First-principles data

When amorphous Si2Ta2O9 on 4H-SiC is calculated with r2SCAN with hybrid band edges (remark: a learned potential made the glass), the hole injection barrier is 2.58 eV.

When a Hf₃Ga gate electrode on a-ZrO₂ is calculated with r2SCAN with HSE06 band edges (remark: a learned potential made the glass; doubtful), the barrier height ΦBp is 4.22 eV.

When a CdY gate electrode on a-HfO₂ is calculated with r2SCAN with HSE06 band edges (remark: a learned potential made the glass; doubtful), the barrier height ΦBp is 4.52 eV.

We ran r2SCAN with HSE06 band edges on a Cr₃Mo gate electrode on a-Al₂O₃ (remark: a learned potential made the glass; doubtful) and found that its barrier height ΦBp is 4.30 eV.

We ran r2SCAN+rVV10 with HSE06 band edges on cubic Ta (110) on a rhombohedral Bi₂Se₃ (0001) substrate (remark: this method failed a lab check: a barrier's change between two metals on one substrate) and found that its barrier height ΦBp is 0.822 eV.

When trigonal PtSe₂ (0001) on a cubic PbTe (100) substrate is calculated with r2SCAN+rVV10 with HSE06 band edges (remark: this method failed a lab check: a barrier's change between two metals on one substrate), the barrier height ΦBp is 0.212 eV.

We ran r2SCAN with HSE06 band edges on a HfIr gate electrode on a-Al₂O₃ (remark: a learned potential made the glass; doubtful) and found that its barrier height ΦBp is 4.28 eV.

When an AuNi gate electrode on a-ZrO₂ is calculated with r2SCAN with HSE06 band edges (remark: a learned potential made the glass; doubtful), the barrier height ΦBp is 3.31 eV.